r²SCAN gives monoclinic Fe<sub>2</sub>Sb<sub>3</sub>As (Pm) a Fe-3d N(E<sub>F</sub>) per eV per Fe atom of 0.52, a Sb-5s N(E<sub>F</sub>) per eV per Sb atom of 0.012, a Sb-5p N(E<sub>F</sub>) per eV per Sb atom of 0.15, an As-4s N(E<sub>F</sub>) per eV per As atom of 0.009 and an As-4p N(E<sub>F</sub>) per eV per As atom of 0.11.

r²SCAN predicts that Ta2NbIr (P42/mmc) has a Ta-5d N(E<sub>F</sub>) per eV per Ta atom of 0.33, a Nb-4d N(E<sub>F</sub>) per eV per Nb atom of 0.43 and an Ir-5d N(E<sub>F</sub>) per eV per Ir atom of 0.24.

r²SCAN predicts that triclinic Sr<sub>3</sub>RuO<sub>6</sub> (P1) has a Sr-4d N(E<sub>F</sub>) per eV per Sr atom of 0.024, a Ru-4d N(E<sub>F</sub>) per eV per Ru atom of 0.66 and an O-2p N(E<sub>F</sub>) per eV per O atom of 0.14.

r²SCAN predicts that monoclinic NiGa (C2/m) has a Ni-3d N(E<sub>F</sub>) per eV per Ni atom of 0.52, a Ga-4s N(E<sub>F</sub>) per eV per Ga atom of 0.040 and a Ga-4p N(E<sub>F</sub>) per eV per Ga atom of 0.23.

r²SCAN predicts that rhombohedral Ba<sub>2</sub>Pt<sub>5</sub>Au<sub>12</sub> (R-3m) has a Ba-5d N(E<sub>F</sub>) per eV per Ba atom of 0.29, a Pt-5d N(E<sub>F</sub>) per eV per Pt atom of 0.66 and an Au-5d N(E<sub>F</sub>) per eV per Au atom of 0.097.

r²SCAN gives orthorhombic Fe<sub>2</sub>Zn (Cmcm) a Fe-3d N(E<sub>F</sub>) per eV per Fe atom of 0.44 and a Zn-3d N(E<sub>F</sub>) per eV per Zn atom of 0.012.

r2SCAN+U+rVV10 predicts that trigonal Rb<sub>3</sub>Cr<sub>2</sub>SnBr<sub>9</sub> (P-3m1) has a Cr-3d N(E<sub>F</sub>) per eV per Cr atom of 0.43, a Sn-5s N(E<sub>F</sub>) per eV per Sn atom of 0.037, a Sn-5p N(E<sub>F</sub>) per eV per Sn atom of 0.059 and a Br-4p N(E<sub>F</sub>) per eV per Br atom of 0.036.

r²SCAN gives orthorhombic Ba<sub>3</sub>Mg<sub>3</sub>In<sub>8</sub> (Immm) a Ba-5d N(E<sub>F</sub>) per eV per Ba atom of 0.35, an In-5s N(E<sub>F</sub>) per eV per In atom of 0.048 and an In-5p N(E<sub>F</sub>) per eV per In atom of 0.28.

r²SCAN gives orthorhombic ScMn<sub>5</sub>Al<sub>7</sub> (Imm2) a Sc-3d N(E<sub>F</sub>) per eV per Sc atom of 0.58, a Mn-3d N(E<sub>F</sub>) per eV per Mn atom of 0.80 and an Al-3p N(E<sub>F</sub>) per eV per Al atom of 0.20.

r²SCAN predicts that Sc2Cr4Al3C3 (C2/c) has a Sc-3d N(E<sub>F</sub>) per eV per Sc atom of 0.26, a Cr-3d N(E<sub>F</sub>) per eV per Cr atom of 0.56, an Al-3p N(E<sub>F</sub>) per eV per Al atom of 0.13 and a C-2p N(E<sub>F</sub>) per eV per C atom of 0.10.

r2SCAN+rVV10 gives Y4BiSe3 (Cmmm) an Y-4d N(E<sub>F</sub>) per eV per Y atom of 0.67, a Bi-6s N(E<sub>F</sub>) per eV per Bi atom of 0.002, a Bi-6p N(E<sub>F</sub>) per eV per Bi atom of 0.14 and a Se-4p N(E<sub>F</sub>) per eV per Se atom of 0.055.

r²SCAN predicts that orthorhombic MgRh<sub>2</sub>Ir (Cmmm) has a Rh-4d N(E<sub>F</sub>) per eV per Rh atom of 0.88 and an Ir-5d N(E<sub>F</sub>) per eV per Ir atom of 0.99.

r²SCAN gives Nb14MoRu (Cmmm) a Nb-4d N(E<sub>F</sub>) per eV per Nb atom of 0.94, a Mo-4d N(E<sub>F</sub>) per eV per Mo atom of 0.56 and a Ru-4d N(E<sub>F</sub>) per eV per Ru atom of 0.42.

r²SCAN predicts that orthorhombic CrNiPt<sub>3</sub> (Cmcm) has a Cr-3d N(E<sub>F</sub>) per eV per Cr atom of 0.91, a Ni-3d N(E<sub>F</sub>) per eV per Ni atom of 1.26 and a Pt-5d N(E<sub>F</sub>) per eV per Pt atom of 0.55.

r²SCAN predicts that cubic ZnF<sub>3</sub> (Pm-3m) has a Zn-3d N(E<sub>F</sub>) per eV per Zn atom of 0.39 and a F-2p N(E<sub>F</sub>) per eV per F atom of 0.36.

r2SCAN+rVV10 gives monoclinic Ni<sub>2</sub>Te<sub>3</sub>Se (C2/m) a Ni-3d N(E<sub>F</sub>) per eV per Ni atom of 0.52, a Te-5s N(E<sub>F</sub>) per eV per Te atom of 0.025, a Te-5p N(E<sub>F</sub>) per eV per Te atom of 0.42 and a Se-4p N(E<sub>F</sub>) per eV per Se atom of 0.45.

r²SCAN predicts that tetragonal CaZnIn<sub>5</sub> (P4/mmm) has a Ca-3d N(E<sub>F</sub>) per eV per Ca atom of 0.31, a Zn-3d N(E<sub>F</sub>) per eV per Zn atom of 0.014, an In-5s N(E<sub>F</sub>) per eV per In atom of 0.10 and an In-5p N(E<sub>F</sub>) per eV per In atom of 0.29.

r²SCAN gives orthorhombic Y<sub>3</sub>PdO (Cmcm) an Y-4d N(E<sub>F</sub>) per eV per Y atom of 0.96, a Pd-4d N(E<sub>F</sub>) per eV per Pd atom of 0.20 and an O-2p N(E<sub>F</sub>) per eV per O atom of 0.035.

r2SCAN+rVV10 gives orthorhombic Y<sub>5</sub>Al<sub>2</sub>Sb<sub>2</sub> (Cmce) an Y-4d N(E<sub>F</sub>) per eV per Y atom of 0.64, an Al-3p N(E<sub>F</sub>) per eV per Al atom of 0.11, a Sb-5s N(E<sub>F</sub>) per eV per Sb atom of 0.005 and a Sb-5p N(E<sub>F</sub>) per eV per Sb atom of 0.033.

r²SCAN gives tetragonal InGaS<sub>2</sub> (I4/mcm) an In-5s N(E<sub>F</sub>) per eV per In atom of 0.023, an In-5p N(E<sub>F</sub>) per eV per In atom of 0.030, a Ga-4s N(E<sub>F</sub>) per eV per Ga atom of 0.00, a Ga-4p N(E<sub>F</sub>) per eV per Ga atom of 0.002 and a S-3p N(E<sub>F</sub>) per eV per S atom of 0.023.

r²SCAN gives orthorhombic La<sub>3</sub>InAl (Cmcm) a La-5d N(E<sub>F</sub>) per eV per La atom of 0.51, a La-4f N(E<sub>F</sub>) per eV per La atom of 0.085, an In-5s N(E<sub>F</sub>) per eV per In atom of 0.044, an In-5p N(E<sub>F</sub>) per eV per In atom of 0.35 and an Al-3p N(E<sub>F</sub>) per eV per Al atom of 0.39.

r²SCAN gives tetragonal TiV<sub>2</sub>Ni (P4mm) a Ti-3d N(E<sub>F</sub>) per eV per Ti atom of 0.82, a V-3d N(E<sub>F</sub>) per eV per V atom of 1.07 and a Ni-3d N(E<sub>F</sub>) per eV per Ni atom of 0.69.

r²SCAN predicts that hexagonal Ta<sub>4</sub>GeC<sub>2</sub>P (P-6m2) has a Ta-5d N(E<sub>F</sub>) per eV per Ta atom of 0.39, a Ge-4s N(E<sub>F</sub>) per eV per Ge atom of 0.017, a Ge-4p N(E<sub>F</sub>) per eV per Ge atom of 0.16, a C-2p N(E<sub>F</sub>) per eV per C atom of 0.072 and a P-3p N(E<sub>F</sub>) per eV per P atom of 0.086.

r²SCAN gives monoclinic Sc<sub>4</sub>Nb<sub>2</sub>N<sub>3</sub>S<sub>3</sub> (C2/c) a Sc-3d N(E<sub>F</sub>) per eV per Sc atom of 0.40, a Nb-4d N(E<sub>F</sub>) per eV per Nb atom of 0.84, a N-2p N(E<sub>F</sub>) per eV per N atom of 0.067 and a S-3p N(E<sub>F</sub>) per eV per S atom of 0.044.

r²SCAN predicts that orthorhombic Hf<sub>3</sub>FeC (Cmcm) has a Hf-5d N(E<sub>F</sub>) per eV per Hf atom of 0.63, a Fe-3d N(E<sub>F</sub>) per eV per Fe atom of 0.76 and a C-2p N(E<sub>F</sub>) per eV per C atom of 0.11.

r2SCAN+rVV10 predicts that tetragonal LiLaBi<sub>2</sub> (P4/nmm) has a La-5d N(E<sub>F</sub>) per eV per La atom of 0.21, a La-4f N(E<sub>F</sub>) per eV per La atom of 0.081, a Bi-6s N(E<sub>F</sub>) per eV per Bi atom of 0.013 and a Bi-6p N(E<sub>F</sub>) per eV per Bi atom of 0.46.

r2SCAN+rVV10 predicts that rhombohedral PtAuBi<sub>6</sub> (R-3) has a Pt-5d N(E<sub>F</sub>) per eV per Pt atom of 0.16, an Au-5d N(E<sub>F</sub>) per eV per Au atom of 0.065, a Bi-6s N(E<sub>F</sub>) per eV per Bi atom of 0.029 and a Bi-6p N(E<sub>F</sub>) per eV per Bi atom of 0.49.

r²SCAN gives CsRbPd2O4 (Amm2) a Pd-4d N(E<sub>F</sub>) per eV per Pd atom of 0.24 and an O-2p N(E<sub>F</sub>) per eV per O atom of 0.17.

r²SCAN predicts that tetragonal Eu<sub>2</sub>VO<sub>4</sub>(SO<sub>4</sub>) (I-4m2) has a Eu-5d N(E<sub>F</sub>) per eV per Eu atom of 0.017, a Eu-4f N(E<sub>F</sub>) per eV per Eu atom of 5.18, a V-3d N(E<sub>F</sub>) per eV per V atom of 0.073, a S-3p N(E<sub>F</sub>) per eV per S atom of 0.003 and an O-2p N(E<sub>F</sub>) per eV per O atom of 0.023.

r²SCAN gives Sc2Ir3In (P-3m1) a Sc-3d N(E<sub>F</sub>) per eV per Sc atom of 0.073, an Ir-5d N(E<sub>F</sub>) per eV per Ir atom of 0.070, an In-5s N(E<sub>F</sub>) per eV per In atom of 0.002 and an In-5p N(E<sub>F</sub>) per eV per In atom of 0.028.

r²SCAN gives orthorhombic La<sub>3</sub>PtAg<sub>2</sub> (Cmmm) a La-5d N(E<sub>F</sub>) per eV per La atom of 1.06, a La-4f N(E<sub>F</sub>) per eV per La atom of 0.13, a Pt-5d N(E<sub>F</sub>) per eV per Pt atom of 0.19 and an Ag-4d N(E<sub>F</sub>) per eV per Ag atom of 0.074.

r²SCAN gives tetragonal Li<sub>4</sub>Rh<sub>2</sub>TlIn (P-4m2) a Rh-4d N(E<sub>F</sub>) per eV per Rh atom of 0.52, a Tl-6s N(E<sub>F</sub>) per eV per Tl atom of 0.053, a Tl-6p N(E<sub>F</sub>) per eV per Tl atom of 0.55, an In-5s N(E<sub>F</sub>) per eV per In atom of 0.052 and an In-5p N(E<sub>F</sub>) per eV per In atom of 0.56.